First-principles data

Q: What does r2SCAN+rVV10 give for YRbSe2 (P6_3/mmc)?
A: The average QTAIM charge of Rb is 0.79 e, the average QTAIM charge of Y is 1.98 e and the average QTAIM charge of Se is -1.38 e.

Task: estimate the r²SCAN result for Ga3PdBa2 (Fmmm).
Answer: average QTAIM charge of Ba 1.23 e, average QTAIM charge of Pd -0.99 e and average QTAIM charge of Ga -0.49 e

Task: estimate the r2SCAN+rVV10 result for AuY6Te2 (Pnma).
Answer: average QTAIM charge of Y 1.03 e, average QTAIM charge of Au -2.82 e and average QTAIM charge of Te -1.67 e

Q: What does r2SCAN+U give for Np(BF4)3 (P63/m)?
A: The average QTAIM charge of Np is 2.50 e, the average QTAIM charge of B is 2.52 e and the average QTAIM charge of F is -0.84 e.

Task: estimate the r2SCAN+rVV10 result for AgYSrTe2Se (Cmcm).
Answer: average QTAIM charge of Ag 0.05 e, average QTAIM charge of Sr 1.51 e, average QTAIM charge of Y 1.89 e, average QTAIM charge of Te -1.14 e and average QTAIM charge of Se -1.17 e

Q: What does r2SCAN+U give for PdMnSr2O6 (R-3m)?
A: The average QTAIM charge of Sr is 1.66 e, the average QTAIM charge of Mn is 1.98 e, the average QTAIM charge of Pd is 1.46 e and the average QTAIM charge of O is -1.13 e.

Q: What does r²SCAN give for Au6CuPd5 (Immm)?
A: The average QTAIM charge of Pd is 0.05 e, the average QTAIM charge of Cu is 0.42 e and the average QTAIM charge of Au is -0.11 e.

Task: estimate the r2SCAN+rVV10 result for Sr4P2Te (Fd-3m).
Answer: average QTAIM charge of Sr 1.44 e, average QTAIM charge of P -2.11 e and average QTAIM charge of Te -1.54 e

Q: What does r2SCAN+U+rVV10 give for SrMn3Br8 (R-3m)?
A: The average QTAIM charge of Sr is 1.56 e, the average QTAIM charge of Mn is 1.36 e and the average QTAIM charge of Br is -0.70 e.

Q: What does r2SCAN+rVV10 give for CdCa4Se5 (R-3m)?
A: The average QTAIM charge of Ca is 1.50 e, the average QTAIM charge of Cd is 0.93 e and the average QTAIM charge of Se is -1.38 e.

Q: What does r²SCAN give for In2Pd2Ba (C2/m)?
A: The average QTAIM charge of Ba is 1.30 e, the average QTAIM charge of Pd is -0.79 e and the average QTAIM charge of In is 0.15 e.

Q: What does r2SCAN+U give for Cr2Te4O11 (P2_1/c)?
A: The average QTAIM charge of Cr is 1.93 e, the average QTAIM charge of Te is 2.41 e and the average QTAIM charge of O is -1.23 e.

Q: What does r²SCAN give for Zn2AuPt (Cmmm)?
A: The average QTAIM charge of Pt is -0.71 e, the average QTAIM charge of Au is -0.53 e and the average QTAIM charge of Zn is 0.62 e.

Task: estimate the r²SCAN result for Sr2Ni4Ga3Sn (P-4m2).
Answer: average QTAIM charge of Sr 1.36 e, average QTAIM charge of Ni -0.58 e, average QTAIM charge of Ga -0.12 e and average QTAIM charge of Sn -0.06 e

Task: estimate the r2SCAN+rVV10 result for C2H3ClOS (Pnma).
Answer: average QTAIM charge of C 0.44 e, average QTAIM charge of H 0.09 e, average QTAIM charge of O -1.18 e, average QTAIM charge of S 0.26 e and average QTAIM charge of Cl -0.24 e

Q: What does r²SCAN give for Ca2FePt2 (Immm)?
A: The average QTAIM charge of Ca is 1.37 e, the average QTAIM charge of Fe is 0.24 e and the average QTAIM charge of Pt is -1.49 e.